First-principles data

| Formula | Space group | System | Theory | Remark | Result |
|---|---|---|---|---|---|
| GdPd2Si2 | Fmmm | - | HISS | - | D(E) averaged from about 0.4 eV below to about 0.4 eV above EF 0.350 states/eV per atom; electron spin polarization in an energy window around EF -5.72 %; largest atomic spin magnetic moment 7.110 Bohr magnetons |
| (11-20) BaPd2Au surface | R-3m, no. 166 | 6.9 Å thick film | PBEsol | - | theoretical band gap Eg 0.0 eV |
| FeNiAu2 | P4mm, no. 99 | neutral Ni vacancy (VNi), 32-site supercell | HSE06 | - | D(E) averaged from about 0.4 eV below to about 0.4 eV above EF 0.285 states/eV per atom; electron spin polarization in an energy window around EF -21.29 %; M_tot per cell 32.06 Bohr magnetons; largest atomic spin magnetic moment 3.433 Bohr magnetons |
| SnGe2STe2 | P3m1, no. 156 | neutral S vacancy (VS), 24-site supercell | HSE06 | doubtful | M_tot per cell 0.249 Bohr magnetons; largest atomic spin magnetic moment 0.010 Bohr magnetons |
| Ti2C | Fd-3m, no. 227 | Ba-for-Ti substitution (BaTi), 3.12% Ba doping | r²SCAN+rVV10 | - | D(E) averaged from about 0.4 eV below to about 0.4 eV above EF 0.523 states/eV per atom |
| Sr2PtH4 | I4/mmm, no. 139 | - | r2SCAN | - | cell length a 3.832 Å; lattice parameter c 13.99 Å |
| SrYF5 | C2/c | H substituting for F (2-fold site), 1 in 20 | HSE06 | - | cell length a 4.283 Å; lattice constant b 15.72 Å; lattice parameter c 5.732 Å; average distance from the dopant site to its 2 nearest neighbors 2.251 Å; relative change in mean atomic volume -0.194 % |
| beta-Mn-type Mo3Al2C | - | W-for-Mo substitution (WMo), substitution level 1/12 | r²SCAN+SOC | doubtful: it includes the strain energy of another functional's geometry | substitutional energy 0.3 eV |